First-principles data

Calculations on MgSc3Ru2(110) surface (P4/mmm, no. 123) (9.1 Å thick film) with HISS yield an E_vac − EF of 3.83 eV. With HISS, we obtain for Nb6Cr7(10-11) surface (R-3m, no. 166) (8.3 Å thick film) an E_vac − EF of 3.85 eV. With LDA, we obtain for a slab cut parallel to the (110) plane of TiMoGe4 (approximately 8 Å thick, indexed in the unit cell of the ordered structure) an E_vac − EF of 4.33 eV. Calculations on the (10-10) surface of PtAgBi2 (P-3m1) (3.8 Å film) with BLYP (remark: doubtful) yield an E_vac − EF of 4.00 eV. With HSE06, we obtain for a slab cut parallel to the (110) plane of PdSn (roughly 10 angstroms thick) an E_vac − EF of 4.46 eV. Calculations on the (110) surface of HfTaC2 (P4/nmm) (11.3 Å film) with HSE06 yield an E_vac − EF of 3.41 eV. Calculations on BaPtZn(11-20) surface (P63/mmc, no. 194) (8.8 Å thick film) with HSE06 yield an E_vac − EF of 2.69 eV. With r2SCAN+SOC, we obtain for Pd2Au6Al(100) surface (C2/m, no. 12) (14.1 Å thick film) an E_vac − EF of 5.02 eV. With r2SCAN, we obtain for the (11-20) surface of IrCo2NiGa4 (R-3m) (8.2 Å film) an E_vac − EF of 4.84 eV. With r2SCAN, we obtain for a slab cut parallel to the (110) plane of TiNbMnRu (roughly 9 Å in thickness, outermost Mn sites occupied by Co) an E_vac − EF of 4.53 eV. With HSE06, we obtain for RhPt3In(001) surface (Cmcm, no. 63) (5.9 Å thick film) an E_vac − EF of 5.09 eV. With HSE06, we obtain for Rh6NiAl5(010) surface (Cmmm, no. 65) (6.3 Å thick film) (remark: doubtful) an E_vac − EF of 4.64 eV. Calculations on Zr2PtPdGa2(11-20) surface (P-6m2, no. 187) (6.7 Å thick film) with HSE06 yield an E_vac − EF of 4.55 eV. With HSE06, we obtain for the (101) surface of La5Ga4Al (P4/mmm) (3.6 Å film) an E_vac − EF of 3.02 eV. Calculations on La3IrSn3Ge2(10-10) surface (P-62m, no. 189) (19.8 Å thick film) with r2SCAN (remark: doubtful: the cells may differ in a second way, such as a distortion that only some of them made, so their differences needn't come from the stated change) yield an E_vac − EF of 2.66 eV. Calculations on the (001) surface of BaMg2Au (Cmcm) (16.8 Å film) with PBEsol+D3 yield an E_vac − EF of 3.24 eV. Calculations on Pd2InSb(010) surface (P21/c, no. 14) (9.4 Å thick film) with r2SCAN yield an E_vac − EF of 4.43 eV. Calculations on a P substitutional on S (site 1 of 2) in a sheet of Pt3TeS4Se (site fraction 1/16) with LDA (remark: doubtful) yield an E_vac − EF of 5.23 eV. Calculations on Sr3PdCu(100) surface (P21/m, no. 11) (14.1 Å thick film) with HSE06 yield an E_vac − EF of 3.02 eV. Calculations on NbRu2Al(110) surface (P4/mmm, no. 123) (4.4 Å thick film) with r2SCAN yield an E_vac − EF of 4.62 eV. With optB88-vdW, we obtain for Mg2InN(11-20) surface (R-3m, no. 166) (6.4 Å thick film) an E_vac − EF of 3.46 eV. With r2SCAN+rVV10, we obtain for Sc6Ga2N(111) surface (Fm-3m, no. 225) (15.0 Å thick film) an E_vac − EF of 3.90 eV. With PBEsol, we obtain for the (101) surface of ZrAu (P4/nmm) (12.2 Å film) an E_vac − EF of 4.56 eV. Calculations on the (100) surface of LaCuCoP2 (I-4m2) (3.9 Å film) with HSEsol yield an E_vac − EF of 4.11 eV. With LDA, we obtain for the (110) surface of ScPd2Pb (Fm-3m) (9.3 Å film) an E_vac − EF of 4.26 eV. With PBEsol, we obtain for Y4CuZn2Ga(11-20) surface (R-3m, no. 166) (4.9 Å thick film) an E_vac − EF of 3.37 eV. With r2SCAN+rVV10, we obtain for the (10-10) surface of Zr6CO2 (P-31m) (4.9 Å film) an E_vac − EF of 3.23 eV. With r2SCAN, we obtain for the (010) surface of Y3Au2Ge4 (C2/m) (4.4 Å film) an E_vac − EF of 4.19 eV. Calculations on Ti4PtZn(101) surface (P4/mmm, no. 123) (8.9 Å thick film) with LDA yield an E_vac − EF of 3.48 eV. With HSE06, we obtain for the (110) surface of MgFe4Rh5 (P4/mmm) (6.3 Å film) an E_vac − EF of 4.44 eV. With r2SCAN, we obtain for MnFe2Ni3(100) surface (C2/m, no. 12) (14.9 Å thick film) an E_vac − EF of 4.08 eV. Calculations on the (10-10) surface of MnNiSn (P63/mmc) (11.2 Å film) with PBEsol yield an E_vac − EF of 4.72 eV.